Computed values

Task: estimate the RPBE-D3(0) on r²SCAN+rVV10 geometries result for single S atom on free-standing 1L h-BN with a 21.8° 5–7 tilt grain boundary and B–B bonds (the relaxed defect's two sides differ, and one is called the upper) (remark: barely checked against measurements; a lower site may be missing).
Answer: binding energy (at its deepest site, against the free atom, positive if bound) 3.51 eV and energy relative to an adatom on the pristine sheet (at its deepest site) -2.78 eV

Q: What does ωB97M-V/C-PCM//B3LYP-D4 give for the aqueous SiF3-OSi(OH)3 + OH⁻ reaction (Si–O cleavage, SiO2 cluster model) (no further explicit waters, etchant at 1 mol/L, associative path) (remark: this method missed its lab check; the change with temperature is unreliable; with so few waters the barrier may be far off)?
A: The log10 of the Eyring rate per bond in s⁻¹ (80 °C, 1 mol/L of etchant) is -0.6.